Calculated properties

| crystal | system | functional | remark | result |
|---|---|---|---|---|
| 4H-silicon carbide | Mg_Si-Ga_Si pair, 4H polytype, charge -1, spin 1, on the hexagonal site of Si and the quasi-cubic site of Si, about C1 symmetry | HSE06 | the ground state is unsure | net spin on all the C atoms 1.83 electrons; net spin on all the Ga atoms 0.00 electrons; net spin on all the Mg atoms 0.11 electrons; net spin on all the Si atoms 0.06 electrons |
| baddeleyite-type hafnia | Sc_Hf-C_O pair, charge +2, spin 1/2, on the O site with 3 Hf at a mean 2.08 Å, about C1 symmetry | HSE06 | - | net spin on all the C atoms 0.54 electrons; net spin on all the Hf atoms 0.17 electrons; net spin on all the O atoms 0.29 electrons; net spin on all the Sc atoms 0.00 electrons |